Computed values

According to DFT-r2SCAN, AuCHf2 (space group P63/mmc) has a crystallographic density Dx of 14.35 g/cm³, a cohesive energy of 6.72 eV per atom and a density of states at the Fermi energy of 0.744 per eV per atom.
According to DFT-r2SCAN, AlAuHf (space group Pnma) has a crystallographic density Dx of 12.45 g/cm³, a decomposition energy (negative if stable) of 29 meV per atom, a cohesive energy of 5.07 eV per atom and a density of states at the Fermi energy of 0.39 per eV per atom.
At the DFT-r2SCAN level, CIrSc (space group P213) shows a crystallographic density Dx of 10.14 g/cm³, a decomposition energy (negative if stable) of 198 meV per atom, a cohesive energy of 6.81 eV per atom and a density of states at the Fermi energy of 0.31 per eV per atom.
According to r2SCAN+rVV10, α-CsI3Pb (space group Pm-3m) has a crystallographic density Dx of 4.86 g/cm³, a decomposition energy (negative if stable) of 59 meV per atom and a cohesive energy of 2.79 eV per atom.